Crystal, Symmetry, Method, Result
tetragonal ZrMnCoSi2, "I-4m2, No. 119", r²SCAN, ΔE_f -0.6 eV/atom
monoclinic C14H8F6N2, "P2_1/c, No. 14", r²SCAN, r2SCAN-calculated gap in the absence of spin-orbit effects 2.09 eV